Simulation summary

Calculations on a free-standing (101) film of 5 cation layers cut from tetragonal (P42/nmc) ZrO2 (indexed on a 3.6 × 3.6 × 5.2 Å cell, with 1 × (O replaced by 2 F) on each face per 45 Å² cell) with r²SCAN+rVV10 (remark: not checked against measurements) yield a bulk-referenced out-of-plane strain between cation planes 1 and 2 (labeled from the surface, two-face average) of -0.2 % and a bulk-referenced out-of-plane strain between cation planes 2 and 3 (labeled from the surface, two-face average) of 0.1 %. Calculations on a freestanding (101)-oriented tetragonal HfO2 (P42/nmc) thin film with a thickness of 4 cation layers (indices defined for lattice constants 3.6, 3.6, 5.2 Å, nothing adsorbed) with r²SCAN+rVV10 (remark: this method missed its lab check) yield a bulk-referenced out-of-plane strain between cation planes 1 and 2 (labeled from the surface, two-face average) of -2.0 % and a bulk-referenced out-of-plane strain between cation planes 2 and 3 (labeled from the surface, two-face average) of -0.3 %.